Simulation summary

- 4H-silicon carbide, uniaxially strained by -0.8% along [0001]: DFT (PBEsol) lattice parameter a 3.082 Å, unit-cell parameter c 10.00 Å, theoretical density 3.237 g/cc, average nearest-neighbor distance 1.882 Å, minimum first-shell distance around C 1.880 Å, longest C–X distance (X = first-shell neighbor) 1.885 Å [measured: unstrained SiC (4H, P63mc): a = 3.08 Å (may contain about 1 at% Al, X-ray diffraction), density 3.21 g/cm³]
- Cs2AgYCl6 (space group Fm-3m), -1% biaxial strain in the (001) plane: DFT (PBEsol) theoretical density 3.840 g/cc, average nearest-neighbor distance 2.823 Å, minimum first-shell distance around Cl 2.595 Å, longest Cl–X distance (X = first-shell neighbor) 2.728 Å, strain along the (001) plane normal 1.010 %